* Ir(211) slab with a NH adsorbate layer, slab cell with a surface area of 1.09 nm²: rev-vdW-DF2 (remark: at best metastable in rev-vdW-DF2) average formation energy per adsorbate at a coverage of 12.8 nm⁻², relative to gas-phase NH3 and H2 0.53 eV
* an adlayer of NH2 on Mo(110), 1.12 nm² cell: RPBE//rev-vdW-DF2 average formation energy per adsorbate at a coverage of 10.7 nm⁻², relative to gas-phase NH3 and H2 -0.30 eV, average formation energy per adsorbate at a coverage of 12.5 nm⁻², relative to gas-phase NH3 and H2 -0.09 eV, average formation energy per adsorbate at a coverage of 14.3 nm⁻², relative to gas-phase NH3 and H2 0.14 eV
* an adlayer of atomic B on Ru(10-11), 0.93 nm² cell: RPBE//rev-vdW-DF2 average formation energy per adsorbate at a coverage of 22.7 nm⁻², relative to gas-phase BH3 and H2 -1.16 eV, average formation energy per adsorbate at a coverage of 23.8 nm⁻², relative to gas-phase BH3 and H2 -1.15 eV
* an adlayer of CH3CH(CH3)O on Si-terminated TiSi(210) (axes b < c < a), 0.97 nm² cell: RPBE//rev-vdW-DF2 (remark: not checked against measurements; the surface itself rearranges; at best metastable in rev-vdW-DF2; a forced packing, past saturation) integral formation energy per adsorbate at 7.2 nm⁻² coverage, vs. CH4(g), H2O(g) and H2(g) 3.96 eV